Calculated properties

RPBE//r²SCAN+rVV10 predicts that the etch reaction Ir(s) + 2 Hacac(g) → Ir(acac)2(g) + H2(g) of bulk Ir (space group Fm-3m) (remark: only r2SCAN+rVV10 has a lab check's verdict) has an overall energy of reaction per atom etched of 2.60 eV.